DFT results

According to DFT-PBEsol, Al₅Co₄Nb (P4/mmm) has a heat of formation of -0.56 eV/atom.
At the r2SCAN+SOC level, P₄PdSr₃ (Immm) (remark: doubtful: it includes the strain energy of another functional's geometry) shows a heat of formation of -1.08 eV/atom.
At the RPA@r2SCAN level, Al₂GaLi₃O₆ (C2/m) (remark: doubtful: it includes the strain energy of another functional's geometry) shows a heat of formation of -2.77 eV/atom.
According to PET-OMat-S (machine-learned potential), Pt₄Th₃ (R3̄) has a heat of formation of -1.22 eV/atom.
At the SevenNet-l3i5 (machine-learned potential) level, LaLuO₂ (R3̄m) shows a heat of formation of -2.93 eV/atom.
At the mBEEF level, Nb₃S₈Ta (R3̄m) (remark: doubtful: it includes the strain energy of another functional's geometry) shows a heat of formation of -1.02 eV/atom.
According to mBEEF, HfSb (P2₁3) has a heat of formation of -0.62 eV/atom.
According to GAM, Ta4Pt5Zn (P4/mmm) (remark: doubtful: it includes the strain energy of another functional's geometry) has a heat of formation of -0.48 eV/atom.
According to r2SCAN+SOC, AuAl (P63/mcm) has a heat of formation of -0.36 eV/atom. Measurements on AuAl (phase not stated) find a formation enthalpy of -77.4 kJ/mol (assumed ordered).
At the GAM level, GaInOY₄ (Pm) (remark: doubtful: it includes the strain energy of another functional's geometry) shows a heat of formation of -0.87 eV/atom.
At the DFT-r2SCAN level, CuNi₂Zr (I4/mmm) shows a heat of formation of -0.30 eV/atom.
According to r2SCAN+rVV10, breyite (CaO₃Si) has a heat of formation of -3.31 eV/atom. Experiment gives it a formation enthalpy of -1628.4 kJ/mol (α (cyclowollastonite), 298.15 K).
At the DFT-PBEsol level, AgAl₂LiSe₈Sn₂ (Imm2) shows a heat of formation of -0.61 eV/atom.
According to r2SCAN+SOC, Cu₂MgSe₄Sn (P4̄2m) (remark: doubtful: it includes the strain energy of another functional's geometry) has a heat of formation of -0.61 eV/atom.
At the DFT-PBEsol level, Ba₃O₈Sr₃Zr (C2/m) shows a heat of formation of -2.92 eV/atom.
At the PET-OMat-S (machine-learned potential) level, Al₂InN₄Sc (C2/m) shows a heat of formation of -0.95 eV/atom.
At the SevenNet-0 (machine-learned potential) level, Y2IrIn (P4/mmm) (remark: doubtful: it relaxed to a cell whose proportions differ from the given one's by over 8%) shows a heat of formation of -0.74 eV/atom.
According to DFT (LDA), Sc₂Zn (I4/mmm) (remark: doubtful: it includes the strain energy of another functional's geometry) has a heat of formation of -0.20 eV/atom.
At the DFT-HSE06 level, CdSb₂Sr₂ (Cmc2₁) shows a heat of formation of -0.97 eV/atom.
According to DFT-HSE06, SrCaAg6 (Pmm2) (remark: doubtful: it includes the strain energy of another functional's geometry) has a heat of formation of -0.17 eV/atom.
At the PET-OMAD-S (machine-learned potential) level, BaIn₅Rh₂ (Immm) shows a heat of formation of -0.42 eV/atom.
At the vdW-DF2 level, ZrSnSe4 (P2/c) shows a heat of formation of -0.77 eV/atom.
At the DFT-PBEsol level, Cu₃MgNi₃Sc₅ (Imm2) shows a heat of formation of -0.34 eV/atom.
At the DFT-PBEsol level, BeBr₄Cu₂ (I4̄2m) shows a heat of formation of -0.68 eV/atom.
According to PET-OMat-S (machine-learned potential), Br₃CsIn (Fm3̄m) has a heat of formation of -1.38 eV/atom.
According to DFT-r2SCAN, Te₄Zr₅ (I4/m) has a heat of formation of -0.97 eV/atom.
According to DFT-r2SCAN, TaAgS2 (P63/mmc) has a heat of formation of -0.91 eV/atom.
At the r2SCAN+D3(BJ) level, a two-dimensional crystal of BrClTh (P2₁/m) (1L nanosheet) shows a heat of formation of -1.93 eV/atom.
At the DFT-PBEsol level, CrCs₂I₆In (Fm3̄m) (remark: not the ground state) shows a heat of formation of -1.05 eV/atom.
At the MACE-MPA-0 (machine-learned potential) level, InIr₂Mg (Fm3̄m) shows a heat of formation of -0.23 eV/atom.
At the DFT (LDA) level, Cs2AgAuBr2Cl4 (Fmmm) (remark: doubtful: it includes the strain energy of another functional's geometry) shows a heat of formation of -1.23 eV/atom.
According to AM05, AsCdPbSb (I2₁2₁2₁) has a heat of formation of 0.12 eV/atom.